First-principles data

Crystal, Symmetry, Case, Theory, Remark, Result, lab value
zinc-blende WC, -, -, RPBE, -, theoretical band-gap energy 0.00 eV, "WC (P-6m2): band gap 0 eV (a metal, no gap)"
YLuAl2O6, "I-42m, no. 121", -, r²SCAN, -, harmonic average of the effective mass of holes over crystal directions 1.082 m0, -
BiPSeTe2, "R3m, no. 160", -, PBE+D3(BJ), -, elastic constant C44 37.00 GPa, -
Ba2OsGaO6, "Fm-3m, no. 225", -, MACE-MPA-0 (machine-learned potential), not the ground state, volume 13.4 A^3/atom, -
GeBi3SbS7, "P3m1, no. 156", -, r²SCAN+rVV10, -, electron effective mass 0.25 m0, -
GaAlN2, "P3m1, no. 156", -, LDA, -, volume 10.7 A^3/atom, -
Al3GaO6, Cm, -, PET-OMAD-S (machine-learned potential), without LO-TO splitting, highest phonon wavenumber at q = 0 (without LO–TO splitting) 794 cm⁻¹, -
SnGe3Si2N8, "Imm2, no. 44", -, PBEsol, -, E_f -0.39 eV per atom, -
Nb2WMoSe8, "Imm2, no. 44", -, PBE+D3(BJ), -, longest W bond length in the first coordination shell 2.546 Å, -
Sc4AlInN6, "C2/m, no. 12", +1% uniaxial strain along [010], PET-OMAD-S (machine-learned potential), -, volume 11.0 A^3/atom, -
hcp Cu, -, at 4.5 GPa, r²SCAN, -, DOS near EF (about ±0.2 eV) 0.304 states/eV per atom; average Fermi velocity 10.13 10⁵ m/s, -
InB3P4, "P-43m, no. 215", +0.8% uniaxial strain along [111], CHGNet 0.3.0+D3(BJ) (machine-learned potential), -, "total energy per atom referenced to zero strain 0.259 meV/atom; uniaxial stress (+ tensile, − compressive) 0.715 GPa", -
NiWF6, R-3, -, PET-OMat-S (machine-learned potential), -, polycrystalline shear modulus in the Voigt-Reuss-Hill approximation 20.40 GPa; E_VRH 47.54 GPa; elastic constant C11 44.07 GPa; elastic constant C12 -3.18 GPa; elastic constant C13 23.58 GPa; elastic constant C33 68.05 GPa, -
AgP2, "P21/c, no. 14", +4.5% shear strain between [001] and [010], LDA (VWN), -, theoretical band-gap energy 0.48 eV, -
Hf5NbN6, "C2/m, no. 12", -, PBE, -, volume 11.5 A^3/atom, -
MgSiN2, "P-6m2, no. 187", -, SevenNet-0 (machine-learned potential), -, E_f -0.51 eV per atom, -